Simulation summary

According to optB88-vdW//r2SCAN+rVV10, the reaction O-H* + Ru(dmbd)(CO)3 → O-Ru(CO)3(dmbd·H)* (Ru(dmbd)(CO)3 = tricarbonyl(2,3-dimethylbutadiene)ruthenium) on O-terminated TiN(111) with 1 ML O on the sites of the next N layer and H on 1/3 of the O atoms (0.93 nm² cell) (remark: not checked against measurements) has a reaction energy to the adsorbed products, relative to the separated reactants of -0.43 eV. At the RPBE//r2SCAN+rVV10 level, the reaction Cu(dmap)2 → C10H23CuN2O2* + H* (by C-H scission; Cu(dmap)2 = bis(1-dimethylamino-2-propoxo)copper) on Cu(111) (clean surface) (1.48 nm² cell) (remark: not checked against measurements) shows an energy of the adsorbed products relative to the separated reactants, with surface annealing of 0.32 eV.